Q: What does HSE06+D3 give for Mn(NO3)2 (Pa-3) (remark: the magnetic order is undecided)?
A: The magnetic moment is 0.00 μB/atom.

Q: What does DFT-r2SCAN give for TaNb2Ru3 (Pmma)?
A: The magnetic moment is 0.00 μB/atom.

Task: estimate the DFT-r2SCAN result for Fe2TiO5 (P-1, triclinic).
Answer: magnetic moment 0.00 μB/atom

Task: estimate the DFT-r2SCAN result for Ca2Pt8P (Amm2).
Answer: magnetic moment 0.00 μB/atom

Q: What does DFT-r2SCAN give for KTe (P63/mmc, hexagonal)?
A: The magnetic moment is 0.00 μB/atom.

Q: What does DFT-r2SCAN give for AgMnO4 (P21/c, monoclinic)?
A: The magnetic moment is 0.00 μB/atom.

Q: What does DFT-HSE06 give for c-BAs?
A: The magnetic moment is 0.00 μB/atom.

Task: estimate the DFT-r2SCAN result for Rh5Al2As (Pbam, orthorhombic).
Answer: magnetic moment 0.00 μB/atom

Task: estimate the DFT-r2SCAN result for Ti4AlCO2 (P63/mmc).
Answer: magnetic moment 0.00 μB/atom

Q: What does DFT-r2SCAN give for MgZn2S3 (Fdd2, orthorhombic)?
A: The magnetic moment is 0.00 μB/atom.

Task: estimate the DFT-r2SCAN result for Ba2PbO3 (P21/c, monoclinic).
Answer: magnetic moment 0.00 μB/atom

Task: estimate the DFT-r2SCAN result for Pr17Dy6LuO36 (P1) (remark: 4f moments left out).
Answer: magnetic moment 0.00 μB/atom

Task: estimate the r2SCANh result for Hg2CdSe3 (Cc, monoclinic).
Answer: magnetic moment 0.00 μB/atom

Q: What does r2SCAN+rVV10 give for Sc6SbSe4 (Cmcm, orthorhombic)?
A: The magnetic moment is 0.04 μB/atom.

Q: What does DFT-r2SCAN give for AgIr2S4 (Fd-3m, cubic)?
A: The magnetic moment is 0.00 μB/atom.

Task: estimate the DFT-r2SCAN result for AgCu2SbTe4 (I-42m, tetragonal).
Answer: magnetic moment 0.00 μB/atom

Q: What does rev-vdW-DF2 give for Ge3AsP2 (C2/m)?
A: The magnetic moment is 0.00 μB/atom.

Task: estimate the DFT-r2SCAN result for CaPdAl (Pbcm, orthorhombic).
Answer: magnetic moment 0.00 μB/atom

Experimentally, FeGe (B20, P213) has a saturation moment per atom of 0.5 μB (bulk, field-saturated helimagnet).
Q: What does DFT-r2SCAN give for hexagonal FeGe (P6/mmm, hexagonal) (remark: the magnetic order is undecided)?
A: The magnetic moment is 0.00 μB/atom.

Task: estimate the DFT-r2SCAN result for Sc4SnTe4 (C2/m, monoclinic).
Answer: magnetic moment 0.00 μB/atom

Q: What does DFT-r2SCAN give for In15SnO24 (R-3, rhombohedral)?
A: The magnetic moment is 0.00 μB/atom.

Task: estimate the DFT-HSE06 result for Ca2InTaO6 (P21/c, monoclinic).
Answer: magnetic moment 0.00 μB/atom

Q: What does r2SCAN+rVV10 give for CuIn5Se8 (P-42m)?
A: The magnetic moment is 0.00 μB/atom.

Q: What does DFT-r2SCAN give for ScNiGa2 (Cmcm, orthorhombic)?
A: The magnetic moment is 0.00 μB/atom.

Task: estimate the DFT-r2SCAN result for Y3Rh7Ge4 (C2/m, monoclinic).
Answer: magnetic moment 0.00 μB/atom

Task: estimate the DFT-r2SCAN result for Sc8OsAu2 (C2/m, monoclinic).
Answer: magnetic moment 0.00 μB/atom

Q: What does DFT-r2SCAN give for CaLaPt2 (Amm2, orthorhombic)?
A: The magnetic moment is 0.00 μB/atom.

Q: What does r2SCANh give for OsPdSb6 (C2/m, monoclinic)?
A: The magnetic moment is 0.00 μB/atom.

Task: estimate the DFT-r2SCAN result for PbCu2CdSe3S (Cm, monoclinic).
Answer: magnetic moment 0.00 μB/atom

Q: What does DFT-r2SCAN give for CaSi4O9 (P-6c2)?
A: The magnetic moment is 0.00 μB/atom.

Task: estimate the r2SCANh result for Rb4BiSb(IO3)10 (C2, monoclinic).
Answer: magnetic moment 0.00 μB/atom

In experiments on MnPt3 (Pm-3m), the saturation moment per atom is 1.01 μB (Cu3Au type, 0 K, ordered state).
Q: What does DFT-r2SCAN give for L12 MnPt3 (Pm-3m)?
A: The magnetic moment is 1.14 μB/atom.